TlSb3S5 (P21/c), (10-1) surface by r²SCAN+rVV10 -> γ_surf 0.3 J/m2
CsAu2Zn (R-3m), (10-14) surface by r²SCAN -> γ_surf 0.4 J/m2
α-W2La2O9(100) surface by r²SCAN -> γ_surf 0.6 J/m2
delta-TaN(110) surface by r²SCAN (remark: perhaps lowered by a distortion) -> γ_surf 1.6 J/m2
Ca3BSb(110) surface (Pm-3m) by r²SCAN -> γ_surf 0.6 J/m2
MgNaBr3(010) surface (Pnma) by r²SCAN -> γ_surf 0.2 J/m2
Cd2In6Sn2AsP9 (C2), (510) surface by r²SCAN+rVV10 -> γ_surf 0.8 J/m2
Ag2PdO3 (C2/m), (401) surface by r²SCAN -> γ_surf 0.9 J/m2
InMg2SbTe2(11-21) surface (P6_3mc) by r²SCAN+rVV10 -> γ_surf 0.6 J/m2
V3TaB6(110) surface (Amm2) by r²SCAN -> γ_surf 2.9 J/m2
Sn2SiS4(011) surface (P2_1) by r²SCAN+rVV10 -> γ_surf 0.3 J/m2
ZnI3(110) surface (C2) by r²SCAN -> γ_surf 0.1 J/m2